* ordered In0.125Ga0.875P (Amm2), N_{P} (site 3 of 4), 1 in every 16 substituted: DFT (PBEsol) substitution energy 1.06 eV
* YScPd2(110) (P4/mmm), 9.5 Å thick film: DFT (PBEsol) work function 3.32 eV
* Zn5HgS6 (P1): r2SCAN+D3(BJ) formation energy -0.74 eV per atom
* Ba2CdB2O6, (100) film, about 8 Å thick, with Ca for the outermost Ba: HSE06 hybrid DFT electron affinity 2.28 eV
* ordered Zr0.5Ti0.5Sb(100) (P21), 11.0 Å thick film: r2SCAN meta-GGA work function 4.06 eV
* NiAu6Cu5 (Immm): EAM (force field) shear modulus (Hill average) 32.74 GPa, Young's modulus (Hill average) 90.20 GPa, Poisson's ratio (Hill average) 0.378, longitudinal speed of sound in a polycrystal 3.327 km/s, transverse speed of sound in a polycrystal 1.476 km/s, elastic Debye temperature 204.1 K
* MgCuIn4 (I4/mcm), Ag substituting for Mg, 1 in 4: DFT (PBEsol) substitution energy 0.08 eV
* La3Pt2NiZnSn2 (Amm2): HSE06 hybrid DFT (remark: doubtful: it includes the strain energy of another functional's geometry) formation energy -0.98 eV per atom
* V3WAl2C2 (P3m1): HSE06 hybrid DFT density of states within about 0.2 eV of the Fermi level 0.416 states/eV per atom
* IrCo (I41/amd), (001) surface, 7.4 Å film: HISS density of states within about 0.2 eV of the Fermi level 0.514 states/eV per atom, spin polarisation near the Fermi level 6.19 %, largest spin moment on one atom 2.256 μB
* Sc3ZnAl3Si2 (P-62m): HSE06 hybrid DFT calculated band gap 0.00 eV
* SrSn2Ge2 (P-3m1), (10-11) surface, 10.6 Å film: DFT (PBEsol) work function 3.90 eV
* MnZnFe4O8 (F-43m), neutral Mn_{Fe}, cell size N_atoms = 28: DFT (PBEsol) mean outward shift of the defect site's first shell of neighbours 0.004 Å, largest shift of a host atom 0.033 Å
* WMoSSe3 (Pm): rev-vdW-DF2 calculated band gap 0.84 eV
* AlSnS2(100) (I4/mcm), 15.6 Å thick film: HSE06 hybrid DFT (remark: doubtful: it includes the strain energy of another functional's geometry) surface energy 0.05 J/m²
* Zr4NiGe (I422), (100) surface, 9.7 Å film: HSEsol (remark: doubtful: it includes the strain energy of another functional's geometry) surface energy 2.25 J/m²